DFT results

Compound & Symmetry & Case & Method & Remark & Result \\
\hline
Cs2HgCl4 (cesium tetrachloromercurate) & P21 & +0.8% biaxial strain in the (010) plane & PBEsol & doubtful & hole eff. mass (directional harmonic avg.) 1.399 m_e \\
HfO5W & I4mm & - & PBEsol & doubtful: it includes the strain energy of another functional's geometry & formation enthalpy -2.7 eV/atom \\